DFT results

Compound & Symmetry & Case & Method & RPBE reaction energy for formation from the competing phases [meV per atom] \\
\hline
Co$_2$O$_2$(SO$_4$)·2H$_2$O & I$\bar{4}$ & compare: mixture & RPBE against the same mixture & -12 \\